Formula	Symmetry	System	Theory	Remark	Result
complex of AlH$_{2}$(CH$_{3}$) with CH$_{3}$SiH$_{2}$SiH$_{3}$ formed when AlH(CH$_{3}$)$_{2}$ and Si$_{2}$H$_{6}$ exchange ligands in the gas phase	-	spin multiplicity 1	ωB97X-D3(BJ)	-	entropy at 298 K and 1 bar relative to the separated reactants -154.9 J/(mol K); Al-Si distance (additional bond between the two reactants) 2.96 Å; Al-Si Mayer bond order (additional bond between the two reactants) 0.16; Al-H distance (additional bond between the two reactants) 1.91 Å; Al-H Mayer bond order (additional bond between the two reactants) 0.22; total Hirshfeld charge on the first reactant's atoms -0.01 e
single Cu atom on free-standing monolayer 1H-MoS$_{2}$ with a single Mo vacancy	-	-	RPBE on r²SCAN+rVV10 geometries	not checked against measurements; the saddle is unconfirmed; leaving the opening costs more	barrier to pass through the sheet from where it lands 0.03 eV
clean Mo(110)	-	C atom (bonded to H, 2 C and Hf; one of 10 alike) of intact adsorbed HfCp2Cl2, coverage 0.89 × 10¹⁴ cm⁻²	r²SCAN+rVV10	at best metastable, as a reacted form is lower	bond length C-H 1.08 Å; shortest bond length C-C 1.41 Å; longest bond length C-C 1.42 Å; bond length C-Hf 2.52 Å; height above the adsorbate-free surface's top heavy atom 4.1 Å
the reaction SiO* → O* + Si* on Al/Ni-terminated NiAl(110)	-	-	harmonic transition-state theory on RPBE//rev-vdW-DF2	-	log10 of the forward rate constant in s⁻¹ (200 °C) 6.2; log10 of the forward rate constant in s⁻¹ (300 °C) 7.4; log10 of the forward rate constant in s⁻¹ (400 °C) 8.1; log10 of the backward rate constant in s⁻¹ (300 °C, per site at unit coverages) 9.9; log10 of the reaction probability per collision from the gas (300 °C) 0.0
wet-etch step in which aqueous HF breaks the Al-N bond of [Al(OH)$_{3}$-NH$_{2}$]⁻ (model cluster for AlN at high pH)	-	pathway with the entering group first bound to the metal, at 1 M etchant with 3 more explicit waters	r²SCAN-D4/SMD//B3LYP-D4	this method missed its lab check; includes the metal's uptake of water; the metal may hold too few waters	Gibbs energy of the reactant complex relative to the separated reactants (25 °C) -71.8 kJ/mol; Gibbs energy of the first transition state relative to the separated reactants (Al-F forms, 25 °C) -66.9 kJ/mol; Gibbs energy of the intermediate relative to the separated reactants (with the bond whole and a new group other than water on the metal, 25 °C) -111.6 kJ/mol; Gibbs energy of the second transition state relative to the separated reactants (Al-N breaks, 25 °C) -98.2 kJ/mol; Gibbs energy of the product complex relative to the separated reactants (25 °C) -110.3 kJ/mol
atomic F adsorbed on α-quartz SiO2(10-10) with 7.6 vicinal silanols per nm²	-	coverage of 0.76 × 10¹⁴ cm⁻²	r²SCAN+rVV10	this method missed its lab check	adsorption energy (negative if bound) -1.04 eV; adsorption energy (against half a free F2 molecule) -0.17 eV
a-InGaZnO (In:Ga:Zn = 2:1:3)	-	Zn atom (bonded to 4 O at 1.91 to 2.03 Å), melt-quench model no. 1, without defects	HSE06 on r²SCAN geometries	such values missed their lab check; a learned potential made the glass	quadrupole coupling C_Q of ⁶⁷Zn 23.9 MHz
Si–N bond cleavage by HF together with H$_{3}$O⁺ in the silicon nitride cluster model Si(NH$_{2}$)$_{3}$-NHSiF$_{3}$ in aqueous solution	-	associative mechanism, not the lowest pathway located, 3 additional explicit waters, preformed etchant complex at 1 mol/L	ωB97M-V/SMD//B3LYP-D4	this method missed its lab check; ωB97M-V's Si-N barriers are far below those from measured etch rates	Gibbs energy barrier at 25 °C (largest rise from the reactants or any minimum reached first) 97.1 kJ/mol
B_Ga–Sc_Ga complex at a (10$\bar{1}$0)-oriented 180° domain wall in wurtzite-phase GaN	-	zigzag inversion domain boundary (IDB*), charge state q = 0, defect at fractional coordinates (0.333, 0.667, 0) and (-0.667, -0.333, 0) of the non-polar parent cell, one defect per 99 Å² of wall, planar wall motion	PBEsol on r²SCAN+rVV10 geometries	not checked against measurements	highest overall climb for the wall to pass the defect (easier direction) 3.554 eV; highest overall climb for the wall to pass the defect (harder direction) 3.554 eV; barrier for the same area of wall without the defect 3.305 eV
C	Fd$\bar{3}$m	F on a lattice site (F$_{C}$), defects of charge +1 at 1 × 10²⁰ cm⁻³, no scattering by free electrons or holes	HSE06 (partly with r²SCAN force constants) + T-matrix and Boltzmann transport	the same calculation in r2SCAN missed its lab check on dopants that give free carriers; from a small supercell, whose images affect the defect strongly	mean phonon-defect scattering rate from the mass change alone (4 THz) 0.014 ns⁻¹; mean phonon-defect scattering rate from the mass change alone (6 THz) 0.078 ns⁻¹; mean phonon-defect scattering rate from the mass change alone (8 THz) 0.28 ns⁻¹; mean phonon-defect scattering rate from the mass change alone (12 THz) 2.2 ns⁻¹; mean phonon-defect scattering rate from the mass change alone (16 THz) 15 ns⁻¹; mean phonon-defect scattering rate from the mass change alone (24 THz) 25 ns⁻¹
clean (101) facet of anatase-phase TiO$_{2}$	-	ordered monolayer of the alcohol C18H38O (R-OH → RO* + H*, R = octadecyl, H* on a surface anion), molecular coverage 3.45 nm⁻², 2 per periodic cell	optB88-vdW on rev-vdW-DF2 geometries	this kind of calculation missed its lab check; such changes were mostly too negative; protons moved, so the layer isn't quite the equation's product	change in work function on coating (the step in the vacuum level, with no band bending) -1.72 eV
bare amorphous InGaZnO4	-	C atom (bonded to 2 H, O and C; C-O 1.46 Å, C-C 1.51 Å) of intact adsorbed Si(OEt)4, coverage 0.86 per nm²	r²SCAN+rVV10	one small patch, and a learned potential made the glass; at best metastable, as a reacted form is lower	bond length C-H 1.09 Å; height above the adsorbate-free surface's top heavy atom 1.2 Å
CF2 adsorbed on bare hexagonal La2O3(0001)	-	coverage 0.83 per nm², reacted: split into CO (with O from the surface, on La) and 2 × F (on La), 2 C-F bonds opened	rev-vdW-DF2//r²SCAN+rVV10	not checked against measurements; other products may be lower	reactive adsorption energy from the gas (negative if exothermic) -4.26 eV
tetragonal (P42/nmc) ZrO2 with Y on 6.25% of the cation sites and compensating vacancies on 1.56% of the O sites	-	clamped to the polar phase's (001) plane at -2% biaxial strain, in its own lowest orientation, one quasi-random Zr30Y2O63 cell	PBEsol	the same calculation in r2SCAN+rVV10 missed its lab check	energy relative to the polar Pca21 film -14.9 meV per formula unit
BaPdSb$_{2}$	Cmcm	r2SCAN cell and atomic positions, with b > c > a	r²SCAN + spin-orbit coupling + Boltzmann transport with a constant mean free path	the same calculation in r2SCAN missed its lab check; without dispersion, so weakly bound layers or chains may lie too far apart; so anisotropic that a polycrystal's value can lie far from the mean	apparent carrier density from the size of the mean Hall coefficient at 295 K 1.05 ×10²² cm⁻³; Hall mobility at 295 K per nm of mean free path 1.99 cm²/(V s)
amorphous Al2O3 with 7.2 OH per nm²	-	H2 adsorbed on a full inhibitor layer of hexamethyldisilazane (bound by SiMe3(NHSiMe3) + H* → SiC3H9* + SiC3H11N; 2.7 per nm²), 1.11 nm² cell	transition-state theory on optB88-vdW//r²SCAN+rVV10	r2SCAN+rVV10 missed its lab check on layers' densities and losses; one patch of a glass that a learned potential made; the slab has a lower form	log10 of the rate constant of molecular desorption in s⁻¹ (350 °C) 13.1; log10 of the rate constant of molecular desorption in s⁻¹ (450 °C) 13.1
V	Im-3m	1/2⟨111⟩ edge dislocation, Burgers vector 1/2⟨111⟩, line along ⟨112⟩, glide plane (110), dipole array with cores 22 Å apart	RPBE on PBEsol geometries	not checked against measurements	line energy (core and elastic parts) 0.556 eV/Å
bixbyite In$_{2}$O$_{3}$	-	Mo atom occupying an In lattice site (Mo$_{In}$), global-minimum configuration found for each charge state	HSE06	an unsure charge correction; not checked against measurements	pressure coefficient of the transition level's height above the valence band (+3/+2) -23 meV/GPa; pressure coefficient of the transition level's depth below the conduction band (+3/+2) 60 meV/GPa
Si-H cleavage reaction between the HF$_{2}$⁻ anion and the native oxide layer on Si in aqueous media (cluster model: Si(OSiH$_{3}$)$_{2}$(SiH$_{3}$)-H)	-	3 additional explicit water molecules, 1 M etchant, associative mechanism	LC-ωPBE-D3(BJ)/SMD//B3LYP-D4	this method missed its lab check; the change with temperature is unreliable; a lower path may exist	log10 of the Eyring rate per bond in s⁻¹ (80 °C, 1 mol/L of etchant) -3.3
fluorinated w-ZnO(10$\bar{1}$0) (11.9 F/nm²)	-	ligand transfer F* + NbCl5 → Cl* + NbFCl4, which hands Cl to a top Zn atom (originally bonded to 4 F and 1 O), 1.34 nm^2 surface supercell	transition-state theory on ωB97M-V//r²SCAN+rVV10	r2SCAN+rVV10 missed its lab check on barriers; a higher saddle may lie on the way; a ligand has nearly transferred in the adsorbed state; a lower path may exist; much of the barrier may be the way back from a partly reacted state; the products lie above the transition state; the surface is metastable, as it has a lower form	log10 of the rate constant of crossing the barrier in s⁻¹ (from the adsorbed state, 150 °C) 9.6; log10 of the rate constant of crossing the barrier in s⁻¹ (from the adsorbed state, 250 °C) 10.2; log10 of the rate constant of crossing the barrier in s⁻¹ (from the adsorbed state, 350 °C) 10.6
Ge(100)-(2×1) with every dimer capped by one OH and one H, the OH groups aligned on one side of the row	-	C atom (in C6H18HfN3; bonded to 3 H and N; one of 6 alike) of the adsorbed product of the step O-H* + Hf(NMe2)4 → O-Hf(NMe2)3* + HNMe2, coverage 0.78 × 10¹⁴ cm⁻²	r²SCAN ΔSCF on r²SCAN+rVV10 geometries	not checked against measurements; the product may have lower forms	core-level C 1s binding-energy shift (relative to C bonded to 3 H and N in gaseous Hf(NMe2)4) -0.72 eV; initial-state part of the C 1s shift (relative to C bonded to 3 H and N in gaseous Hf(NMe2)4) 0.37 eV; final-state (screening) part of the C 1s shift (relative to C bonded to 3 H and N in gaseous Hf(NMe2)4) -1.09 eV
ferroelectric LiO$_{3}$Ta	R3c	Mg atom occupying a Li lattice site (Mg$_{Li}$)	r²SCAN with HSE06 band edges	such peaks were too low in GaN; this method missed its lab check on levels	emission peak if radiative (hole capture at charge 0) 4.48 eV
the gas-phase ion-pair formation e⁻ + SiH3(OtBu) → SiH3⁻ + OtBu⁺ (rearranged) + e⁻	-	-	r²SCAN-D4//ωB97X-D3(BJ)	not checked against measurements	thermochemical threshold energy at 0 K 9.06 eV
a-InGaZnO (In:Ga:Zn = 2:1:2)	-	O atom (bonded to 3 In; 3.23 Å from the defect) at an O vacancy holding one H (charge +1; as H on metal; the missing O was bonded to 2 In, 1 Ga and 1 Zn; nearest metals Zn at 1.9 Å, In at 2.2 Å, Ga at 2.4 Å, In at 2.6 Å and Zn at 3.1 Å)	r²SCAN	such values missed their lab check; a learned potential made the glass	quadrupole coupling C_Q of ¹⁷O 5.12 MHz; field-gradient asymmetry η 0.21